{"formula": "β-Si3N4", "sg": "P63/m", "case": "interstitial Ti, net spin 2 μB at charge 0 and 1 μB at charge -1, in a metastable form at charge 0", "xc": "DFT (r2SCAN)", "remark": "one charge is never the lowest (negative U); such energies were too low in their lab check", "vertical PL energy, conduction band electron captured by the defect at q = 0 [eV]": 1.20, "vertical optical ionization energy, electron to the conduction band, initial charge state -1 [eV]": 2.99, "vertical transition energy for radiative hole capture, initial charge state -1 [eV]": 2.00, "Franck-Condon photoionization energy for hole release from charge 0 [eV]": 3.79}
{"formula": "gas-phase dissociative electron attachment e⁻ + HMe-amd → CH3NC(CH3)NH⁻ + CH3", "case": "parent molecule: N,N'-dimethylacetamidine", "xc": "B2GP-PLYP-D3(BJ)//ωB97X-D3(BJ)", "remark": "not checked against measurements", "reaction threshold energy from thermochemistry at 0 K [eV]": 1.38}